First-principles data

Compound	Symmetry	System	Theory	Result	measured
weberite-type La3TaO7	Cmcm	+1% uniaxial strain along [100], other dimensions held	DFT-PBEsol	theoretical E_g 3.4 eV	unstrained La3TaO7 (orthorhombic weberite, Cmcm): band gap = 4.6 eV
TaNbP2O10	Amm2	-	DFT-r2SCAN	ρ_calc 4.371 g/cm3; mean NN distance 1.652 Å; lattice parameter a 6.593 Å; lattice parameter b 6.588 Å; cell length c 8.673 Å; mean P-site bond distance (CN = 5) 1.634 Å	-
TiVMoSnS8	P2/m	-	rVV10	near-Fermi-level density of states (DOS, window half-width ≈ 0.4 eV) 0.540 states/eV per atom; spin polarization around the Fermi energy 37.84 %; Hill shear modulus 24.86 GPa; Young's modulus E in the Hill approximation 62.32 GPa; frequency of the highest optical mode at Γ in the computed cell 335.8 cm^-1; max. atomic spin moment m_s 1.135 Bohr magnetons	-
BaSrPtO3	C2/m	-	vdW-DF2	ΔH_f -2.4 eV atom⁻¹	-